Q: What does r²SCAN-D4//ωB97X-D3(BJ) give for the gas-phase ion-pair formation e⁻ + Cu(nacnac)(PH3) → Cu(PH3)⁻ (as loosely held pieces) + nacnac⁺ (rearranged) + e⁻ (nacnac: N,N'-dimethyl-2,4-pentanediiminato) (remark: not checked against measurements)?
A: The 0 K thermochemical threshold energy is 8.12 eV.

Task: estimate the r2SCAN meta-GGA result for C (carbon) (Fd-3m) (in tension along [210], other stresses relaxed).
Answer: spacing of the C-C neighbours stretched most by the load at 12.5% strain in tension 1.662 Å, spacing of the C-C neighbours stretched most by the load at 15% strain in tension 1.691 Å and spacing of the C-C neighbours stretched most by the load at 17.5% strain in tension 1.721 Å

Task: estimate the transition-state theory on r²SCAN+rVV10 result for one Kr atom in hydrogenated amorphous silicon nitride (SiN:H) with 20% H (modelled as Si44N62H26) (remark: not checked against measurements; the glass is a bond-switching model; uncertain by an order of magnitude or more; a real film may be far more permeable).
Answer: decadic logarithm of the gas permeability coefficient in mol/(m s Pa), low-concentration limit, 25 °C, median of 5 model cells -86.4, decadic logarithm of the gas permeability coefficient in mol/(m s Pa), low-concentration limit, 200 °C, median of 5 model cells -59.9 and decadic logarithm of the gas permeability coefficient in mol/(m s Pa), low-concentration limit, 400 °C, median of 5 model cells -46.4

Task: estimate the PBEsol on rescaled r²SCAN geometries result for the Ta-Cl pair (Ta on Cu's site and Cl on Cu's site) in Cu (Fm-3m) (108-site supercell, 4.01 Å apart, on lattice sites 3.57 Å apart, sharing no host neighbours) (remark: the same calculation in r2SCAN missed its lab check on indium's pairs in Cu and Ag; the interaction reaches far, so further shells and periodic images may matter).
Answer: binding energy Eb (positive values indicate an attractive interaction) -0.141 eV

Q: What does optB88-vdW//rev-vdW-DF2 give for Ti8C5 (titanium carbide) (R-3m) (remark: not checked against measurements)?
A: The free energy of formation at 200 °C from harmonic phonons is -0.789 eV atom⁻¹, the free energy of formation at 300 °C from harmonic phonons is -0.784 eV atom⁻¹ and the free energy of formation at 400 °C from harmonic phonons is -0.779 eV atom⁻¹.

Task: estimate the r²SCAN+rVV10 result for layer-doped t-ZrO2 (P42/nmc, Ge cation fraction 12.5%, adjacent cation planes parallel to the polar phase's bc plane filled in succession) (stress-free, Zr28Ge4O64 cell).
Answer: effective CN of Ge 4.7, average bond length of Ge 1.849 Å, effective CN of Zr 6.6, average bond length of Zr 2.145 Å, effective CN of O 3.0 and average bond length of O 2.084 Å

Task: estimate the r²SCAN+rVV10 result for the reaction C6H15OSi* + H* → C6H16OSi at a full inhibitor layer of (tert-butyl)(dimethylamino)dimethylsilane (bound by SiMe2(tBu)(NMe2) + H* → SiC6H15* + C2H7N; 2.1 per nm²) on a-SiO2 with a surface OH coverage of 4.1 per nm² (1.45 nm² cell) (remark: one patch of a glass that a learned potential made; the slab has a lower form).
Answer: net Bader charge of the reacting Si atom at the TS 3.34 e and net Bader charge of the reacting H atom at the TS 0.66 e

Q: What does LAK give for C15 Ni2Lu (r2SCAN structure)?
A: The resistivity–mean free path product, constant-λ approximation is 13.9 ×10⁻¹⁶ Ω m².

Task: estimate the r²SCAN+SOC result for β-WB (Cmcm) (remark: not checked against measurements).
Answer: SF, summed over both spins 41.6 Å⁻², average carrier speed at the Fermi level 7.80 ×10⁵ m/s and density of states at the Fermi level 0.394 states/(eV atom)

Task: estimate the HSE06 ΔSCF on r²SCAN geometries result for an O atom (neighbours Ga at 1.84 Å (which has 4 O), Ga at 1.87 Å (4 O), In at 2.18 Å (6 O)) in a-InGaZnO4 at a low density of 5.53 g/cm³ (defect-free, quenched sample 4) (remark: not checked against measurements; a learned potential made the glass).
Answer: O 1s core-level binding energy shift relative to the O average in the defect-free film 0.27 eV

Task: estimate the RPBE ΔSCF on r²SCAN+rVV10 geometries result for a C atom (bonded to 3 H and Si; one of 2 alike) of intact adsorbed SiMe2(NMe2)2 on clean (001)-oriented C54 TiSi2 surface (coverage 0.64 per nm²) (remark: not checked against measurements; the thin slab distorts; the surface is metastable, as it has a lower form; the hole is probably overscreened in this small cell).
Answer: EB(C 1s) + Φ(adsorbate-free surface) − EB(C 1s, C bonded to 3 H and Si in SiMe2(NMe2)2 gas) -0.77 eV

Task: estimate the LAK on r²SCAN geometries result for a Zn atom (bonded to 4 O at 1.91 to 2.03 Å) in amorphous In-Ga-Zn oxide (In:Ga:Zn = 2:1:1) (defect-free, quenched sample 2) (remark: such values missed their lab check; a learned potential made the glass).
Answer: ⁶⁷Zn quadrupole coupling constant (C_Q) 24.9 MHz

Task: estimate the harmonic transition-state theory on RPBE//rev-vdW-DF2 result for the reaction Si2H6* → 2 SiH3* on Rh(111) precovered with 9.9 Si per nm² (1.01 nm² cell) (remark: the reactant is unbound in this method, so this means little).
Answer: log₁₀ of the forward rate constant kf (s⁻¹) at 200 °C 4.0, log₁₀ of the forward rate constant kf (s⁻¹) at 300 °C 5.3 and log₁₀ of the forward rate constant kf (s⁻¹) at 400 °C 6.2

Q: What does r²SCAN+rVV10 give for the reaction Ti-O + HF → Ti-F + H-O of one molecule with one Ti-O bond in a-TiO2 (at one 1.88 Å bond picked for a low transition state, with the attacked Ti bonded to 6 O, and the leaving O to 3 Ti at angles of 94° and 131° to the bond) (remark: a learned potential made the glass)?
A: The zero-point vibrational energy correction for the pre-reactive complex with respect to the separated molecule and glass is 0.07 eV.

Task: estimate the r²SCAN+rVV10 result for the reaction AlH* + F* + SiH4(g) → AlH2* + SiH3F(g) at a top Al atom (originally bonded to 5 F) on 5-coordinate surface site on α-AlF3(01-12) (1.92 nm² cell) (remark: not checked against measurements; a state may be metastable).
Answer: reaction energy of ligand uptake 1.19 eV

Q: What does PBE0-D3(BJ)/SMD//B3LYP-D4 give for the aqueous cleavage of the Si-O bond of Si(CH2SiH3)(OH)2-OSiH3 (a cluster model of a low-k film or a silane's monolayer) by HF2⁻ (3 further explicit waters, etchant at 1 mol/L, associative path) (remark: this method missed its lab check)?
A: The relative Gibbs energy of the pre-reactive complex (25 °C, separated reactants as zero) is 7.9 kJ/mol, the ΔG_TS1 referenced to the separate reactants (Si–F bond making and H transfer, T = 25 °C) is 68.6 kJ/mol, the relative free energy ΔG of the adduct IM1 at 25 °C (separated reactants taken as zero) is 40.1 kJ/mol, the G(TS2, 3 H transfers) − G(separated reactants) at 25 °C is 78.3 kJ/mol, the second-intermediate free energy referenced to the free reactants (adduct, 25 °C) is 46.5 kJ/mol and the free energy of the third transition state (Si-O bond breaking with hydrogen transfer) with respect to the isolated reactants at 25 °C is 62.3 kJ/mol.